DFT results

When rhombohedral silver gallium telluride (AgGaTe2) [R3m] (on the lattice of AgInTe2) is calculated with r²SCAN+SOC, the average DOS within approximately ±0.2 eV of the Fermi level is 0.205 states/eV per atom and the ⟨vF⟩ is 2.715 10⁵ m/s.
When orthorhombic Rh5Ta3 [Amm2] (on the lattice of Mo3Rh5) is calculated with HSE12 (remark: doubtful: the average over energy may be far from the value at the Fermi level itself, and can even change the other way), the average DOS within approximately ±0.2 eV of the Fermi level is 0.413 states/eV per atom.